- CdZn₅Se₃Te₃ (P3m1): DFT (PBEsol) lattice constant a 4.170 Å, lattice constant c 20.73 Å, density 5.632 g/cm³, mean distance to the nearest neighbour 2.519 Å
- Cd₂SSe (P3m1), +1.5% biaxial strain in the (11-20) plane: DFT (PBE) energy relative to the unstrained cell 2.886 meV/atom, mean in-plane stress, positive in tension 1.097 GPa
- CdHgS₂ (P6̄m2): rev-vdW-DF2 volume 28.3 Å³/atom
- HgZnTe₂ (P3m1): Stillinger-Weber (force field) volume 30.9 Å³/atom
- Hf₃Co₃GeSi₂ (P6̄): DFT (PBEsol) density of states within about 0.2 eV of the Fermi level 0.675 states/eV per atom, largest spin moment on one atom 0.008 μB, spin polarisation near the Fermi level 0.25 %
- CuGaO2 (Cmc21), +1.6% uniaxial strain along [001]: rev-vdW-DF2 (remark: doubtful) density of states within about 0.2 eV of the Fermi level 0.169 states/eV per atom
- Al2InN3 (P-3m1), +2% biaxial strain in the (0001) plane: GW (G₀W₀@PBE) theoretical smallest direct gap 3.216 eV
- La₂TiFeO₆ (Fm3̄m): vdW-DF-cx theoretical band gap 0.00 eV
- Pb₆PAs₃ (R3̄m), +1.5% biaxial strain in the (0001) plane: DFT (PBE) energy relative to the unstrained cell 1.737 meV/atom, mean in-plane stress, positive in tension 0.582 GPa
- Re₂S₃Se (P3m1): PBE+D3(BJ) density 8.752 g/cm³, mean distance to the nearest neighbour 2.413 Å, lattice constant a 3.140 Å, lattice constant c 12.17 Å, mean distance from the Re site to its 6 nearest neighbours 2.433 Å
- Li₄SrSe₂Br₂ (P4/mmm), +0.75% uniaxial strain along [110]: HSE06@PBE theoretical smallest direct gap 3.675 eV
- W₃Ti₂ (C2/m): EAM (force field) bulk modulus 190 GPa